Simulation summary

* monoclinic Cu₄CdAl (space group C2/m): HSE06 formation energy per atom -0.09 eV/atom